- Ni3GaAl2 [P4/mmm]: DFT (r2SCAN) electrons per atom (filled shells, Ni 3d) 9.0, band centre from the Fermi level (filled shells, Ni 3d) -2.34 eV, electrons per atom (filled shells, Ga 4s) 1.1, band centre from the Fermi level (filled shells, Ga 4s) -7.91 eV, electrons per atom (filled shells, Ga 4p) 2.4, band centre from the Fermi level (filled shells, Ga 4p) -4.76 eV
- Rh2ZnAl [No. 51]: DFT (r2SCAN) electrons per atom (filled shells, Rh 4d) 8.6, band centre from the Fermi level (filled shells, Rh 4d) -2.50 eV, electrons per atom (filled shells, Zn 3d) 10, band centre from the Fermi level (filled shells, Zn 3d) -6.93 eV, electrons per atom (filled shells, Al 3p) 2.1, band centre from the Fermi level (filled shells, Al 3p) -4.09 eV
- RbFeSeS [No. 12]: r2SCAN+rVV10 electrons per atom (filled shells, S 3p) 4.9, band centre from the valence band top (filled shells, S 3p) -2.70 eV
- Cs2EuV4O12 [No. 123]: DFT (r2SCAN) electrons per atom (filled shells, Cs 5p) 5.9, band centre from the Fermi level (filled shells, Cs 5p) -8.97 eV, electrons per atom (filled shells, Eu 5d) 0.8, band centre from the Fermi level (filled shells, Eu 5d) -5.76 eV, electrons per atom (filled shells, Eu 4f) 6.7, band centre from the Fermi level (filled shells, Eu 4f) -0.47 eV